Calculated properties

According to optB86b-vdW, the P_{Te} defect (6-fold site) in a sheet of bismuth(III) telluride (Bi2Te3) (1/21 substitution) (remark: doubtful: it includes the strain energy of another functional's geometry) has a substitution energy of 1.57 eV. According to PBEsol, BeGeAsP (space group I2_12_12_1, No. 24) has a harmonic mean of the directional hole effective masses of 0.203 m0, a Voigt–Reuss–Hill shear modulus of 58.31 GPa, an aggregate Young's modulus Y (VRH) of 141.7 GPa, an ω_max(Γ) of the simulation cell of 583.4 cm^-1, a ν_VRH of 0.215 and an isotropic aggregate VP of 6.178 km/s. At the LDA level, FePd2Co3Ni3 (space group P31m, No. 157) shows a magnetic moment per atom of 1.14 Bohr magnetons per atom. According to r2SCAN, AlInGa6N8 (space group Cm, No. 8) has a CBM effective mass of 0.18 m0. According to PBE, TaPO5 (space group P4/nmm, No. 129) (remark: doubtful) has a harmonic mean of the directional hole effective masses of 2.005 m0. At the PBE level, a neutral Ga-on-In antisite (next to 4 Sb) in In3Ga2P3Sb2 (space group Cm) (30-atom cell, from the pure elements) shows a formation energy of -0.38 eV. At the PET-MAD-S 1.6 (machine-learned potential) level, CdIn (space group Cmmm, No. 65) shows a ΔHf of 0.02 eV per atom. According to revPBE, InGaAl2O6 (space group Cm) has a CBM effective mass of 0.28 m0.